Compound  Symmetry  System  Method  Remark  Result
ScZrCoGe2  C2/m  Co_Sc^×, 30-site supercell, all Δμ = 0 relative to the elemental phases  DFT-r2SCAN  -  energy of formation 2.95 eV
Mg2ZnN2  C2/m  -  MACE-MPA-0 (machine-learned potential)  doubtful: it relaxed to a cell whose proportions differ from the given one's by over 8%  shear modulus (VRH average) 42.20 GPa; VRH-averaged elastic modulus E 108.2 GPa; polycrystalline Poisson's ratio ν (Hill average) 0.282; longitudinal sound velocity vl (polycrystalline) 6.210 km s⁻¹; transverse wave speed cT in a polycrystalline solid 3.419 km s⁻¹; θD^el 481.7 K
Ni3ZnAl2(110)  P4/mmm  slab thickness = 6.1 Å  DFT-PBEsol  -  density of states within about 0.2 eV of the Fermi energy 0.423 states/eV per atom
CsGeSb  Cmc2_1  -  PET-MAD-S 1.6+D3(BJ) (machine-learned potential)  -  V/N 35.4 Å³/atom
RuCo4Ni3(110)  Pmm2  slab thickness = 8.1 Å  DFT-HSE06  doubtful  WF 4.58 eV
TiCoAl2(11-20)  R-3m  slab thickness = 4.1 Å  r²SCAN+rVV10  -  WF 4.07 eV
1T-PtSe2  -  -  r²SCAN+rVV10  -  density of states within about 0.4 eV of the Fermi energy 0.221 states/eV per atom
K2VBr6(001)  C2/m  slab thickness = 11.8 Å  DFT-HSE06  -  IP 6.90 eV
NaH2S2O4  C2  Se_S (2-fold site), site fraction 1/8  DFT-r2SCAN  doubtful: the cell isn't fully relaxed  substitutional energy 0.21 eV
MgCd2Zn5O8  Pm  V_Zn^× (site 2 of 5), cell size N_atoms = 32  optPBE-vdW  doubtful: the moment doesn't fit the electron count, so bands are partly filled on this k-mesh  total spin magnetic moment of the cell 1.754 μ_B; largest local magnetic moment (spin contribution) 0.274 μ_B
TiMoTe4  P-3m1  Se_Te (site 1 of 4), site fraction 1/24  r²SCAN-L  doubtful: it includes the strain energy of another functional's geometry  substitutional energy -0.73 eV
WSnS4  C2/m  -  SCAN+rVV10  -  density of states within about 0.4 eV of the Fermi energy 0.325 states/eV per atom
CdHg3S2Se2  Amm2  -  DFT-HSE06  -  average electron effective mass 0.04 m0
TaPd2  Immm  Sb_Pd, site fraction 1/18  r²SCAN+rVV10  -  density of states within about 0.4 eV of the Fermi energy 0.499 states/eV per atom
Tl2ZnSnSe4(100)  I-42m  slab thickness = 12.0 Å  DFT-r2SCAN  -  surface energy γ 0.20 J m-2
CaIrSn  P31m  As_Sn, site fraction 1/9  DFT-r2SCAN  -  cell length a 7.171 angstrom; unit-cell parameter c 4.277 angstrom; avg. dopant–NN distance (12 neighbors) 3.045 angstrom; ΔV/V (per-atom volumes) -1.424 %